Computed values

| Crystal | Space group | System | Functional | Remark | Result |
|---|---|---|---|---|---|
| monoclinic Ag₂CdGeSeTe₃ | No. 8 | (010) facet, 8.8 Å thick film | DFT (PBEsol) | - | ionization energy 5.21 eV |
| rhombohedral AgTlO₂ | No. 166 | Au_Ag defect, 11.1% Au doping | v2-sregTM | - | density of states within about 0.4 eV of the Fermi level 0.281 states/eV per atom |
| tetragonal SrCa₂Pd₂ | No. 127 | (100) facet, 15.8 Å thick film | r2SCAN meta-GGA | - | surface energy 0.67 J/m² |
| monoclinic CdZn₂Se₃ | No. 9 | (010) facet, 12.3 Å thick film | r²SCAN+D4 | - | electron affinity 3.93 eV |
| tetragonal V₂Co | No. 140 | - | r2SCAN meta-GGA | - | density of states within about 0.4 eV of the Fermi level 1.096 states/eV per atom |
| tetragonal CaRhGe₃ | No. 107 | - | optB88-vdW | - | density of states within about 0.4 eV of the Fermi level 0.372 states/eV per atom |
| trigonal ZrMoS₄ | No. 164 | neutral v_S defect (site 3 of 4), vs. pure elements, 48 atoms/cell | PET-OMat-S (machine-learned potential) | doubtful: it includes the strain energy of another functional's geometry | formation energy 3.03 eV |
| hexagonal Hf₃Pt₂NiAl₃ | No. 189 | (101̄0) facet, 18.3 Å thick film | DFT (PBEsol) | - | calculated band gap 0.00 eV |
| monoclinic As₂Te₅ | No. 12 | - | HSE06+D3(BJ) | - | density of states within about 0.4 eV of the Fermi level 0.077 states/eV per atom |
| trigonal Mg₃Y₃PdCuAl | No. 143 | neutral v_Y defect, vs. pure elements, 27 atoms/cell | HSE06 hybrid DFT | doubtful: it includes the strain energy of another functional's geometry | formation energy 2.76 eV |
| rhombohedral SrPtAl₂ | No. 166 | - | MACE-MPA-0 (machine-learned potential) | - | shear modulus (Hill average) 35.02 GPa; Young's modulus (Hill average) 90.29 GPa; elastic constant C11 174.6 GPa; elastic constant C12 64.77 GPa; elastic constant C13 24.97 GPa; elastic constant C33 101.3 GPa |
| tetragonal BaSr₂Ca₃ | No. 123 | neutral v_Ba defect, 24-atom simulation cell | r2SCAN meta-GGA | - | mean outward shift of the defect site's first shell of neighbours -0.178 Å; largest shift of a host atom 0.379 Å |
| RuWO5 | Pmma | (100) surface, 5.8 Å film | HSE06 hybrid DFT | - | calculated band gap 0.00 eV |
| tetragonal MgHf₂Pd₉ | No. 123 | Li_Pd defect (site 2 of 4), site fraction 1/18 | HSE06 hybrid DFT | - | substitution energy 0.63 eV |
| monoclinic Nb₂V₂C₃ | No. 12 | - | r2SCAN meta-GGA | - | volume 11.4 Å³ per atom |
| tetragonal HfCu₂Si₂ | No. 139 | Zn_Si defect, site fraction 1/10 | AM05 | - | density of states within about 0.4 eV of the Fermi level 0.209 states/eV per atom |
| trigonal SrAg₂S₂ | No. 164 | (0001) facet, 20.7 Å thick film | LAK | - | ionization energy 4.77 eV |
| monoclinic Fe₂Cu₄AlIn₇ | No. 5 | - | DFT (PBEsol) | - | formation energy 0.08 eV per atom |
| tetragonal MoPd₉Ag₂ | No. 123 | - | WC | - | density of states within about 0.4 eV of the Fermi level 0.987 states/eV per atom |
| hexagonal Ti₆MnIn₂ | No. 189 | Zn_In defect, site fraction 1/6 | MACE-MPA-0 (machine-learned potential) | - | substitution energy 0.15 eV |
| YSc2Te4 | C2/m | (001) surface, 6.4 Å film | r2SCAN meta-GGA | - | work function 4.92 eV |
| tetragonal SnS₂ | No. 141 | Si_Sn defect, site fraction 1/8 | r2SCAN meta-GGA | - | substitution energy -0.02 eV |
| tetragonal FeCoGa | No. 107 | (100) facet, 7.1 Å thick film | HSE06 hybrid DFT | doubtful: it includes the strain energy of another functional's geometry | surface energy 1.57 J/m² |
| monoclinic La₂PtGa | No. 11 | (010) facet, 10.8 Å thick film | r²SCAN+SOC | - | density of states within about 0.2 eV of the Fermi level 0.858 states/eV per atom |